[learned potential, on a structure that it relaxed and DFT didn't] Ir2CaSi2(001) (space group I4/mmm): adsorption energy of H by a learned potential, on a structure that it relaxed and DFT didn't = -0.31 eV